Ruddlesden-Popper Sr2TiO4 (space group I4/mmm), N on O's site, site 4c at 0 0.5 0; HSE06 (remark: further charges may be stable); transition level ε(+3/+2) measured from the VBM 1.11 eV; transition level ε(+3/+2) measured down from the CBM 2.41 eV; transition level ε(+2/+1) measured from the VBM 1.56 eV; transition level ε(+2/+1) measured down from the CBM 1.96 eV; transition level ε(+1/-1) measured from the VBM 1.60 eV; transition level ε(+1/-1) measured down from the CBM 1.92 eV
Cu2ZnSnSe4 (space group I-42m), Se vacancy, in the growth that favours it most; r2SCAN with HSE06 band edges; formation energy (charge 0, Fermi level at VBM) 1.37 eV; formation energy (charge -1, Fermi level at VBM) 2.67 eV
Ge2Mg6Si (space group Immm), (0 1 3) face, terminated by 3 Mg over Ge2Si, from the bulk band edges; HSE06; electron affinity 2.80 eV
beta-CSi, vacancy-vacancy pair (Vac_{C}–Vac_{C}); r²SCAN; Eb (Vac_{C} (q = +2) + Vac_{C} (q = +2) -> (Vac_{C}-Vac_{C}) (q = +4), isolated defects minus complex) -1.40 eV; Eb (Vac_{C} (q = +1) + Vac_{C} (q = +2) -> (Vac_{C}-Vac_{C}) (q = +3), isolated defects minus complex) -0.10 eV; Eb (Vac_{C} (q = +1) + Vac_{C} (q = +1) -> (Vac_{C}-Vac_{C}) (q = +2), isolated defects minus complex) 1.00 eV; Eb (Vac_{C} (q = 0) + Vac_{C} (q = +1) -> (Vac_{C}-Vac_{C}) (q = +1), isolated defects minus complex) 1.54 eV; Eb (Vac_{C} (q = 0) + Vac_{C} (q = 0) -> (Vac_{C}-Vac_{C}) (q = 0), isolated defects minus complex) 1.63 eV
delta-O3SiSr, O vacancy defect (Vac_{O}), site 2i at 0.43 0.37 0.4; DD-RSH-CAM (remark: further charges may be stable); transition level ε(+2/0) measured from the VBM 4.78 eV; transition level ε(+2/0) measured down from the CBM 3.78 eV
CuFSSr (space group P4/nmm), Cu vacancy defect (Vac_{Cu}), in the growth that favours it most; r2SCAN with HSE06 band edges; formation energy (charge 0, Fermi level at VBM) 0.63 eV; formation energy (charge -1, Fermi level at VBM) 0.77 eV
GaAl2Sb3 (space group Cc), Sb vacancy, site 4a at 0.12 0.08 0.37; r2SCAN+rVV10 with HSE06 band edges (remark: further charges may be stable); emission linewidth at room temperature for electron capture by the -2 charge state 0.30 eV
sellaite (F2Mg), F vacancy defect (Vac_{F}); r2SCAN with HSE06 band edges; unpaired-electron count n_unp at a net charge of +1 0.00; unpaired-electron count n_unp at a net charge of 0 1; unpaired-electron count n_unp at a net charge of -1 0.00
Gd2Ru2O7 (space group Fd-3m), (110) surface, ending in half a plane of O over half a plane of GdRu, half a plane of O and GdRuO3; r²SCAN; mean of the two principal surface stresses (tension positive) 0.9 N/m
AlAsSeZn (space group R3m), substitutional F on the Se site (F_{Se}), in the growth that favours it most; r2SCAN with HSE06 band edges; E_form (EF at midgap) 1.78 eV
Cr1.5V0.5O3 (space group R-3c), substitutionally disordered alloy; r2SCAN+U; cell volume per atom 9.8 Å^3/atom
MnWO4 (space group P2/c), (110) surface, ending in O over O, from the bulk band edges; HSE06; electron affinity 4.61 eV